Calculated properties

1. Al(C2H5)2(pentane-2,4-dionate) adsorbed on Al-terminated NiAl(100), acac: acetylacetonate: RPBE//rev-vdW-DF2 (remark: the same calculation in rev-vdW-DF2 missed its lab check) adsorption energy (negative if bound) -1.12 eV, formation energy (against Al(s), CH4(g), H2O(g) and H2(g)) 6.60 eV
2. amorphous In-Ga mixed oxide with a molar In-to-Ga ratio of 1:1, melt-quench model no. 8, without defects: HSE06 ΔSCF on r²SCAN geometries (remark: such values missed their lab check; a learned potential made the glass) change in the mean binding-energy difference O 1s less In 3d (relative to crystalline In2O3) 0.19 eV, change in the mean binding-energy difference O 1s less Ga 2p (relative to crystalline β-Ga2O3) -0.30 eV